Calculated properties

| crystal | symmetry | system | method | calculated direct band gap [eV] |
|---|---|---|---|---|
| GaTeCl | Pnnm | sheet, 1 layer | HSE06+D3(BJ)-ATM | 3.419 |
| Ge$_{2}$PBr | Pmn2$_{1}$, orthorhombic | sheet, 2-layer slab | rev-vdW-DF2 | 1.188 |